Calculated properties

Crystal & Symmetry & Theory & Electronic density of states near the Fermi level (within about 0.4 eV) [states/eV per atom] & Spin polarisation near the Fermi level [%] & Largest on-site spin moment [Bohr magnetons] \\
\hline
intermetallic Pt$_5$Ni$_3$ & P4/mmm & vdW-DF-C09 & 1.493 & -30.63 & 0.757 \\